| compound | theory | remark | segregation energy from the same defect in bulk TaN (negative if bound) [eV] |
|---|---|---|---|
| diffusion of the pair of substitutional Cu and a vacancy on Ta sites along the (11-22) twin boundary in WC-type TaN | DFT-PBEsol | not checked against measurements; not relaxed in its magnetic state | -3.07 |